Calculated properties

| Compound | Case | Functional | Remark | Result |
|---|---|---|---|---|
| amorphous In-Ga-Zn oxide (In:Ga:Zn = 10:1:1) | O atom (bonded to 2 In and 2 Zn; 3.00 Å from the defect) at interstitial H (charge -1; as a hydroxyl; nearest metals In at 2.7 Å, In at 2.8 Å, Zn at 2.9 Å, In at 3.2 Å and In at 3.3 Å) | r2SCAN | not checked against measurements; a learned potential made the glass; it may ionize in a larger cell; metals trap two of the electrons, and in HSE06 such forms are almost never as stable as charge +1; without the cell's charged background, about 0.2 eV higher per unit of positive charge; with the core hole its sign may differ | initial-state O 1s binding-energy shift (relative to its element's mean in the defect-free film) -0.16 eV; initial-state O 1s binding-energy shift (relative to the same atom without the defect) -0.13 eV |
| substitutional P (for Al) at the Al3Sc/wurtzite-AlN (111)/(000-1) coincidence interface, AlN N-terminated | substituting on the most compressed Al site, one solute atom per 1.16 nm², matched at 4:13 surface cells, rotated by 13.9°, AlN strained by 3.2% and 3.2% | r2SCAN | not checked against measurements; an idealized interface, with no sites tried inside the AlN | segregation energy from a substitutional site in bulk Al3Sc (negative if bound) -0.47 eV |
| bare α-Al2O3(1-102) slab | ordered monolayer of the alcohol C4H10O (R-OH → RO* + H*, R = butyl, H* on a surface anion), surface density 2.74 molecules per nm², 2 in each cell | BEEF-vdW on rev-vdW-DF2 geometries | this kind of calculation missed its lab check; such changes were mostly too negative; protons moved, so the layer isn't quite the equation's product | change in work function on coating (the step in the vacuum level, with no band bending) -1.26 eV |
| silanol-terminated SiO2 (α-cristobalite, (101) face) with 4.9 single ≡Si–OH sites per nm² | Si atom (in C3H9O4Si; bonded to H and 2 O, and to O of the surface) of the adsorbed product of the step O-SiHMe(OEt)* + O3 → O-SiH(OEt)(OOOMe)* (earlier: SiHMe(OEt)2 binds at O-H and loses OEt as EtOH), coverage 0.61 × 10¹⁴ cm⁻² | r²SCAN on r²SCAN+rVV10 geometries | the product may have lower forms | Bader charge of Si (ground state) 3.06 e; Bader charge of Si (with the core hole, counting its charge) 3.02 e; adsorbate's gain of Bader electrons with the core hole (which overstates the charge transfer) 0.22 |
| elementary step Ni(CH2CHCH2)2* → Ni(CH2CHCH2)(CH2CHCH)* + H* on NiSi(111) (Ni/Si termination) precovered with 2.6 H nm⁻² | slab area 1.16 × 10⁻¹⁴ cm² per cell | optB88-vdW//rev-vdW-DF2 | the same calculation in rev-vdW-DF2 missed its lab check on clean surfaces' barriers; the layer rearranges into a higher form than its reference, and a lower one may exist | activation barrier from the adsorbed reactant 1.02 eV; energy of the transition state relative to the gas-phase reactant -1.34 eV |
| HfO2:N,F in the polar Pca21 orthorhombic phase, 1.56% N and 1.56% F anion-site substitution | unstressed, Hf32O62NF simulation cell, uniform polarization switching through a tetragonal intermediate structure | LDA | not checked against measurements | switching barrier 78.2 meV per formula unit; energy of the reversed state relative to the start, with the dopants left in place 2.3 meV per formula unit; spontaneous polarization (half the charge switched along c) 55.1 μC/cm² |
| H-Si(110) surface with each top Si atom singly terminated | etch step (*Si)(*SiH)Si(OH)2 + H2O(g) + NH3(g) → (*SiH)Si(OH)3 + *SiH + NH3(g) (H2O breaking the Si-Si back bond, with NH3 as the proton's relay; once the site has reacted with 1 H2O), simulation box with 1.25 nm² in-plane area | RPBE//r²SCAN+rVV10 | r2SCAN+rVV10 missed its lab check on barriers; the saddle covers only part of the step | activation barrier (from the adsorbed state) 0.67 eV; transition-state energy (relative to the separated reactants) 0.22 eV; reverse barrier (from the adsorbed products) 1.40 eV |
| clean Mo(110) | ordered monolayer of the thiol C7H8S (R-SH → RS* + ½ H2, R = benzyl) | rev-vdW-DF2 | not checked against measurements; a small difference, which magnifies errors | reaction energy per added molecule (on going from 3.58 to 4.09 per nm², negative if favourable) -2.5 eV; reaction energy per added molecule (on going from 4.09 to 4.77 per nm², negative if favourable) -2.0 eV |